Calculated properties

At the PBEsol level, the band of the Ge-O stretch of OH bonded to Ge (one mode per cell) at the reacting site after the step H2O(g) → OH* + H* (at the two atoms of one dimer (bare Ge and bare Ge)) on (2×1) Si(001) with H termination everywhere else (2.4 nm² cell) (remark: the product may have lower forms) shows a harmonic frequency ω of 627 cm⁻¹.
At the PBEsol level, the band of the Si-O stretch of O bonded to Hf and Si (mixed with the Hf-O stretch of O bonded to Hf and Si; one mode per cell) at the reacting site after the step O-H* + HfCl4 → O-HfCl3* + HCl on dried a-SiO2 surface (strained, exposed Si, 1.4 free OH nm⁻²) (1.5 nm² cell) (remark: such values missed their lab check in r2SCAN+rVV10; one small patch, and a learned potential made the glass; the product may have lower forms) shows a harmonic frequency ω of 1020 cm⁻¹.